| compound | space group | system | theory | result | measured |
|---|---|---|---|---|---|
| SiS | Cmc21 | - | r²SCAN+rVV10 | a 3.313 Å; lattice parameter b 13.56 Å; c-axis lattice parameter 3.931 Å; density 2.262 g cm⁻³; average distance from each atom to its closest neighbor 2.152 Å; average distance from S to its 2 nearest neighbors 2.152 Å | SiS (phase not stated): density 1.85 g/cm³ |
| W4Rh5Zn | P4/mmm | - | HISS | electronic density of states near the Fermi level (within about 0.2 eV) 0.352 states/eV per atom | - |
| Sr2LaRh4Sb3 | C222 | - | GGA-PBEsol | electronic density of states near the Fermi level (within about 0.4 eV) 0.651 states/eV per atom | - |
| AuCoS2(11-20) slab | R-3m | t_film = 10.0 Å | r²SCAN | E_vac − E_CBM 5.32 eV | - |